Calculated properties

Crystal; Symmetry; Method; Remark; Formation energy [eV per atom]
S₃SeTe₂Zn₆; P31m, no. 157; DFT-PBEsol; doubtful: it includes the strain energy of another functional's geometry; -0.58
BCo₄Lu; P6/mmm, no. 191; DFT-PBEsol; -; -0.34
In₆Se₇; P2₁/m, no. 11; DFT-r2SCAN; -; -0.64
B₆O₁₅V₄; R3, no. 146; PBE+U; -; -2.71
SeTe₃W₂; P3m1, no. 156; PBE+D3(BJ); -; -0.17
Al₂CdSe₂Te₂; C2, no. 5; LAK; doubtful: it includes the strain energy of another functional's geometry; -0.72
HfO₄Sn; I4₁/a, no. 88; DFT-PBEsol; -; -2.66
Co₃Fe₂PrSi₃; Cmcm, no. 63; DFT-PBE; -; -0.48
GeSi; Pm, no. 6; DFT-PBEsol; -; 0.02
AlGa₂In₃P₆; P3m1, no. 156; DFT-PBE; -; -0.32
TiNiSi4; F222; PET-OMat-S (machine-learned potential); -; -0.21
ZrTa3Si4; Pmm2; DFT-PBE; -; -0.29